First-principles data

When magnesium lutetium aluminum oxide (MgLuAlO4) in Imma (uniaxial [010] strain of +2%) is calculated with HSE, the calculated lowest direct bandgap is 4.929 eV. When Sr2GeS4 in P21/m is calculated with PET-MAD-S 1.6 (machine-learned potential), the V/N is 25.3 Å^3/atom.